Mo(C6H6)(CO) adsorbed on the Mo(110) surface precovered with 8.0 × 10^14 O atoms/cm², 1.12 nm² surface supercell
functional: r2SCAN+rVV10//rev-vdW-DF2
remark: the same calculation in rev-vdW-DF2 missed its lab check on clean surfaces; the layer rearranges into a higher form than its reference, and a lower one may exist; close to its periodic image, so may depend on the cell's size; it binds differently on the clean surface
change in E_ads with respect to the pristine surface (positive = less strongly bound): 1.52 eV

HCOO(ad) on a Ru(0001) slab preloaded with 1.9 C5H4Et groups per nm², 1.59 nm² surface supercell
functional: optB88-vdW//rev-vdW-DF2
remark: the same calculation in rev-vdW-DF2 missed its lab check on clean surfaces; the clean surface's cell may differ in width
change in E_ads with respect to the pristine surface (positive = less strongly bound): -0.19 eV

NH2NH/Rh(111) with 1.3 acac nm⁻² preadsorbed, 1.57 nm² cell, acac: acetylacetonate
functional: optB88-vdW//rev-vdW-DF2
remark: the same calculation in rev-vdW-DF2 missed its lab check on clean surfaces; the clean surface's cell may differ in width
change in E_ads with respect to the pristine surface (positive = less strongly bound): -0.08 eV

H2 adsorbed on Ir(111) precovered with 2.5 (EtCp) per nm², 1.61 nm² cell
functional: r2SCAN+rVV10//rev-vdW-DF2
remark: the same calculation in rev-vdW-DF2 missed its lab check on clean surfaces; it may split as it lands; the clean surface's cell may differ in width
change in E_ads with respect to the pristine surface (positive = less strongly bound): -0.04 eV